Li4Ca2Cu6As4S13 in I-42m
functional: DFT-HSE06
calculated E<sub>g</sub>: 2.3 eV

TaN in P-6
functional: DFT-r2SCAN
net spin moment: 0.0 μB per atom

monoclinic Ba<sub>8</sub>IrV<sub>15</sub>O<sub>40</sub>(SeO<sub>3</sub>)<sub>8</sub> in Pm, monoclinic
functional: DFT-r2SCAN
atomic volume: 14 Å³/atom

tetragonal Zr<sub>2</sub>Si<sub>2</sub>SbTe in P4/nmm, tetragonal
functional: DFT-r2SCAN
density ρ: 6.53 g/cm^3
energy relative to competing phases: 47 meV/atom
cohesive energy per atom: 4.98 eV atom⁻¹
total density of states (TDOS) at E<sub>F</sub>: 0.28 per eV per atom

tetragonal LaRu<sub>2</sub>ZnP in P4/nmm, tetragonal
functional: DFT-r2SCAN
E<sub>f</sub>: -0.8 eV atom⁻¹

trigonal KB<sub>5</sub>C in P3<sub>1</sub>, trigonal
functional: DFT-r2SCAN
net spin moment: 0.0 μB per atom

Ag15Cd8MoSi8Te8Se24 in P1
functional: r2SCAN+rVV10
compression modulus: 43 GPa

tetragonal ZrOSe in P4/nmm, tetragonal
functional: r2SCAN+rVV10
atomic volume: 17 Å³/atom